Crystal	Case	Theory	Remark	Electronic energy of the second transition state relative to the separated reactants (H-O forms, Si-H breaks, O-O breaks and H transfer) [kJ/mol]
oxidation of the Si–H bond in SiH(OH)₂-H by HO₂⁻ in water	3 further explicit waters, etchant at 1 mol/L, multistep oxidation	ωB97M-V/SMD//B3LYP-D4	this method missed its lab check; probably too high, as this functional overestimates saddles with a long O-O bond	-5.5